Computed values

SnSi4C5 [Imm2, No. 44], -3% biaxial strain in the (001) plane
functional: PBE
calculated minimum direct energy gap: 1.068 eV

Li6NBr3 [C2/m, No. 12]
functional: HSE06@PBE
calculated minimum direct energy gap: 3.483 eV

SrEuAl8 [Cmmm], -3% biaxial strain in the (001) plane
functional: PBE
cell parameter a: 6.038 Å
b: 10.90 Å
unit-cell parameter c: 6.390 Å
density ρ: 3.598 g/cc
mean distance to the closest neighbouring atom: 2.717 Å
shortest bond length from Eu to its first coordination sphere: 3.270 Å

TiCrN2 [P4/mmm, No. 123]
functional: PBE
remark: without LO-TO splitting
highest-frequency Γ mode without LO–TO splitting: 531 cm^-1